DFT results

Within DFT (PBE), Ag11CuSn4 [Amm2] (+1.6% biaxial strain in the (001) plane) is found to have a lattice parameter a of 4.876 Å, a unit cell dimension b of 12.23 Å, a cell length c of 10.33 Å, a ρ_calc of 9.305 g/cm³, an average nearest-neighbor distance of 2.941 Å and a shortest bond length from Sn to its first coordination sphere of 2.936 Å.